Simulation summary

C8H20NiO8 (space group P-1) | r2SCAN+rVV10 | electron density-of-states effective mass: 16 m_0 | conduction-band effective DOS at 300 K: 1.6e+21 cm⁻³ | energy separation to the next conduction band of the same spin: 0.12 eV | density-of-states mass md* for holes: 16 m_0 | effective density of states in the valence band at 300 K: 1.7e+21 cm⁻³ | separation of the two highest valence bands in the VBM spin channel: 0.03 eV
Li3OsCl8 (space group C222) | DFT (r2SCAN) | electron density-of-states effective mass: 5.9 m_0 | conduction-band effective DOS at 300 K: 3.6e+20 cm⁻³ | energy separation to the next conduction band of the same spin: 0.09 eV | hole effective mass: 3.6 m_0 | density-of-states mass md* for holes: 6.9 m_0 | effective density of states in the valence band at 300 K: 4.5e+20 cm⁻³